Calculated properties

Within r2SCAN+rVV10, the ligand transfer Cl* + Htfac → tfac* + HCl (tfac = trifluoroacetylacetonate), which hands tfac to a top Cu atom (originally bonded to 3 Cl) on CuCl(110) (1.60 nm² cell) (remark: this method missed its lab check on barriers; includes a rearrangement after desorption; no saddle was found; the whole slab distorted, so it may not be the real surface) is found to have an overall barrier (largest rise from any state to a later one, desorption included) of 2.09 eV.

Within HSE06-D3(BJ)//r2SCAN+rVV10 with a CCSD(T) cluster correction, the reaction GeH3(g) + H* → GeH4(g) (abstraction by a radical) at a surface Ge atom on H-terminated Ge(001)-(2×1) (surface supercell of 2.56 nm²) (remark: r2SCAN+rVV10 missed its lab check on barriers; no saddle was found; the barrier from the intact adsorbed state is unknown) is found to have an overall barrier (largest rise from any state to a later one, desorption included) of 0.31 eV.

Within RPBE//r2SCAN+rVV10, the ligand transfer F* + BBr3 → Br* + BFBr2, which hands Br to a top Hf atom (originally bonded to 6 F) on HfF4(100) slab (cell area 1.52 nm²) (remark: r2SCAN+rVV10 missed its lab check on barriers; a lower path may exist; a more strongly bound state lies off this path) is found to have an overall barrier (largest rise from any state to a later one, desorption included) of 0.81 eV.

The reaction O-InCl2* + H2O → O-InCl(OH)* + HCl (co-reactant's ligand exchange; following O-H* + InCl3 → O-InCl2* + HCl; the grafted In is bonded to one O and one OH of the surface) on hydroxylated rutile SnO2(110) (4.7 terminal OH nm⁻², 4.7 bridging OH nm⁻²) (surface supercell of 1.29 nm²) was studied in r2SCAN+rVV10 (remark: this method missed its lab check on barriers; other bonds change too; sensitive to the slab's thickness), where its overall barrier (largest rise from any state to a later one, desorption included) equals 1.59 eV.

The ligand transfer F* + Zn(CH3)2 → CH3* + ZnF(CH3), which hands CH3 to a top Hf atom (originally bonded to 5 F and 3 O) on HfO2(-111) (monoclinic, fluorinated surface, 18.3 F/nm²) (cell area 1.31 nm²) was studied in rev-vdW-DF2//r2SCAN+rVV10 (remark: r2SCAN+rVV10 missed its lab check on barriers; a lower path may exist; a more strongly bound state lies off this path; the starting site has a lower form; the surface is metastable, as it has a lower form), where its overall barrier (largest rise from any state to a later one, desorption included) equals 1.52 eV.

Within rev-vdW-DF2//r2SCAN+rVV10, the etch step *TaF3 + *F → TaF4(g) (the Ta is an adatom, and takes F from the terrace) on Ta(110) with a terrace F coverage of 7.3 nm⁻² (cell area 1.23 nm²) (remark: not checked against measurements; the open-shell product is less sure) is found to have an overall barrier (largest rise from any state to a later one, desorption included) of 2.43 eV.

The reaction O-H* + SnBr4 → O-SnBr3* + HBr (first ligand exchange) on β-phase Ga2O3(010) surface after hydroxylation, with areal densities of 5.8 nm⁻² for terminal OH and 5.8 nm⁻² for bridging OH (surface supercell of 1.37 nm²) was studied in ωB97M-V//r2SCAN+rVV10 (remark: r2SCAN+rVV10 missed its lab check on barriers; a higher saddle may lie on the way; a lower path may exist; the path ends above the lowest product, and the step's own rise may be far lower), where its overall barrier (largest rise from any state to a later one, desorption included) equals 1.65 eV.

N out-diffusion at the Ni/Si-terminated NiSi(010) surface (cell convention b < a < c, N, 1.7 nm⁻², most stable site with depth d ≤ 2.15 Å → most stable site on the surface) was studied in rev-vdW-DF2 (remark: not checked against measurements; a host atom moved far off its site; metastable, as a structure with a displaced host atom lies lower; a whole plane shifted sideways, so it may depend on the slab's size), where its overall barrier (without zero-point energy) equals 0.06 eV, its zero-point correction to the barrier equals -0.02 eV and its rate prefactor (300 °C) equals 6e+12 s⁻¹.

Within rev-vdW-DF2, indiffusion of atomic silicon at the aluminum/ruthenium-terminated RuAl(110) surface (1.3 silicon atoms per square nanometre, from its most stable site on the surface to its most stable site 2.15 to 4.3 Å down) (remark: not checked against measurements; the saddle leads to a state with a displaced host atom) is found to have an overall barrier (without zero-point energy) of 5.00 eV, a zero-point correction to the barrier of 0.01 eV and a rate prefactor (300 °C) of 2.3e+12 s⁻¹.

Within RPBE//r2SCAN+rVV10, the ligand transfer F* + Zn(C2H5)2 → C2H5* + ZnF(C2H5), which hands C2H5 to the added Zr atom (originally bonded to 6 F) on β-ZrF4(100) + 1 ZrF4 unit (cell area 1.54 nm²) (remark: r2SCAN+rVV10 missed its lab check on barriers; a lower path may exist; the product has a lower form) is found to have an overall barrier (largest rise from any state to a later one, desorption included) of 1.48 eV.

inward diffusion of N at the stepped Mo(321) surface (the most weakly bound atom of an adsorbed layer of 10.8 N atoms/nm² (6 per cell), with the others left on the surface, from its most stable site on the surface to that up to 2.15 Å deep) was studied in rev-vdW-DF2 (remark: not checked against measurements; a whole plane shifted sideways, so it may depend on the slab's size), where its overall barrier (without zero-point energy) equals 1.97 eV, its zero-point correction to the barrier equals -0.03 eV and its rate prefactor (300 °C) equals 8.1e+12 s⁻¹.

Within HSE06-D3(BJ)//r2SCAN+rVV10 with a ωB97M-V cluster correction, the reaction O-SiH3* + OH → O-SiH2(OH)* + H (ligand's substitution by a radical; following O-H* + SiH3(NiPr2) → O-SiH3* + HNiPr2; the grafted Si is bonded to one O of the surface) on hydroxylated α-cristobalite SiO2(101) (single silanols, 4.9 OH/nm²) (simulation cell of area 1.63 nm²) (remark: not checked against measurements; no saddle was found) is found to have an overall barrier (largest rise from any state to a later one, desorption included) of 0.03 eV.

The reaction N-TaCl4* + N2H4 → N-TaCl3(NHNH2)* + HCl (co-reactant's ligand exchange; following N-H* + TaCl5 → N-TaCl4* + HCl; the grafted Ta is bonded to one N of the surface; one surface proton has also moved) on β-Si3N4(0001) terminated with 6.0 NH2 and 6.0 NH groups per nm² (simulation cell of area 1.50 nm²) was studied in HSE06-D3(BJ)//r2SCAN+rVV10 (remark: r2SCAN+rVV10 missed its lab check on barriers; a higher saddle may lie on the way; other bonds change too; the path ends above the lowest product, and the step's own rise may be far lower), where its overall barrier (largest rise from any state to a later one, desorption included) equals 2.18 eV.

Within HSE06-D3(BJ)//r2SCAN+rVV10, the ligand transfer F* + Zn(C2H5)2 → C2H5* + ZnF(C2H5), which hands C2H5 to a top Al atom (originally bonded to 4 F and 2 O) on non-crystalline AlOF (cell area 1.39 nm²) (remark: r2SCAN+rVV10 missed its lab check on barriers; a more strongly bound state lies off this path; one site of one small amorphous model; the ligand ends on another atom; the starting site has a lower form) is found to have an overall barrier (largest rise from any state to a later one, desorption included) of 1.85 eV.